DFT (PBEsol) run on D022 niobium trialuminide, -1.6% biaxial strain in the (110) plane finished: volume = 15.2 Å³ per atom
r2SCAN meta-GGA run on alpha-yttrium dicarbide, +1% biaxial strain in the (001) plane finished: strain normal to the (001) plane = -0.108 %